DFT results

Compound & Case & Method & Remark & Result \\
\hline
gaseous IrF2 & name: iridium difluoride & r²SCAN-D4//ωB97X-D3(BJ) & not checked against measurements & vertical ionization energy 10.16 eV; adiabatic ionization energy 10.11 eV; adiabatic electron affinity (EA_a) 2.80 eV \\
gaseous PhOMe & name: anisole & ωB97M-V//ωB97X-D3(BJ) & - & vertical ionization energy 8.32 eV; adiabatic ionization energy 8.07 eV \\
gaseous Ni(C2Me2)(CO)3 & name: (2-butyne)tricarbonylnickel & B2GP-PLYP-D3(BJ)//ωB97X-D3(BJ) & not checked against measurements; the double hybrid and the other functionals disagree & vertical ionization energy 9.30 eV; adiabatic ionization energy 8.99 eV \\
gaseous Zn(NH2) & name: amidozinc & B2GP-PLYP-D3(BJ)//ωB97X-D3(BJ) & not checked against measurements & vertical ionization energy 8.00 eV; adiabatic ionization energy 7.96 eV; VEA 1.07 eV; adiabatic electron affinity (EA_a) 1.17 eV; vertical photodetachment energy of the anion 1.25 eV \\